DFT results

crystal & symmetry & system & functional & remark & result \\
\hline
alpha-Al2O3 & R-3c & Si on Al's site next to interstitial H, net spin 0 μB at charge +2 and 1 μB at charge +1 & HISS + one-dimensional multiphonon theory with HSE06 coupling & it has rearranged away from the named sites; one charge is never the lowest (negative U); the pair isn't bound at some charges; one vibration describes it poorly; from an extrapolated curve; other routes probably dominate; such values missed their lab check badly, and real capture can be far faster & σn (direct multiphonon, 300 K, q = +2) 6.6e-16 cm² \\
monoclinic HfO2 & P21/c & vacancy of Hf next to a vacancy of O, on the O site with 3 Hf neighbours at a mean 2.08 Å, net spin 0 μB at charge -2 and 1 μB at charge -3, in a metastable form at charge -2 & HSE06 + one-dimensional multiphonon theory & such values missed their lab check badly, and real capture can be far faster & σn (direct multiphonon, 300 K, q = -2) 2.3e-19 cm²; σn (direct multiphonon, 150 K, q = -2) 1.3e-20 cm²; σn (direct multiphonon, 450 K, q = -2) 8.7e-19 cm²; electron capture coefficient Cn at room temperature by direct multiphonon capture, initial charge state -2 2.2e-12 cm³/s; activation energy of the electron capture cross-section near 300 K, charge state -2 0.09 eV \\